Calculated properties

According to hybrid DFT (HSE06), the Si(i) defect in alpha-Sb2Te3 has a distance from the Si atom to its nearest neighbour, Te (charge +4) of 2.49 Å.